First-principles data

We ran r2SCAN+SOC on Zr2GeC in R3m and found that its formation energy is -0.90 eV/atom.

We ran optB88-vdW on Al3AsInSb3 in R3m, rhombohedral (remark: doubtful: it includes the strain energy of another functional's geometry) and found that its formation energy is -0.23 eV/atom.

When Mg2PdPt in Cmmm, orthorhombic is calculated with PET-MAD-S 1.6 (machine-learned potential), the formation energy is -0.84 eV/atom.

We ran r2SCAN on Mo2Nb3Ni3Ru3W in P-1, triclinic and found that its formation energy is -0.09 eV/atom.

When AlCdLiTe3 in Cm, monoclinic is calculated with MACE-MPA-0 (machine-learned potential), the formation energy is -0.65 eV/atom.

When AuBa2La in P4/mmm, tetragonal is calculated with r2SCAN+SOC, the formation energy is -0.26 eV/atom.

We ran PBEsol on Lu2O2Te in P-3m1, trigonal and found that its formation energy is -2.86 eV/atom.

We ran SevenNet-0 (machine-learned potential) on CuInNi2 in Fm-3m, cubic and found that its formation energy is -0.07 eV/atom.

We ran r2SCAN on PdPtSi2TiZr in I212121, orthorhombic and found that its formation energy is -0.92 eV/atom.

We ran PET-MAD-S 1.6 (machine-learned potential) on BaCdF4 in Cmc21, orthorhombic and found that its formation energy is -3.34 eV/atom.

When CsK2TlCl4 in P2/m is calculated with MACE-MPA-0 (machine-learned potential), the formation energy is -1.82 eV/atom.

We ran PBEsol on Sc2O in P-3m1 and found that its formation energy is -2.04 eV/atom.